Simulation summary

At the DFT-r2SCAN level, Ce₂Ru₂Al (Cmce) shows an unsigned quadrupole coupling constant (QCC) of Al of 13.0 MHz and a highest Al NQR frequency of 3.49 MHz.
According to r2SCAN+rVV10, MgAs₂Te₄ (R3̄m) has an unsigned quadrupole coupling constant (QCC) of As of 2.34 MHz and a highest As NQR frequency of 1.17 MHz.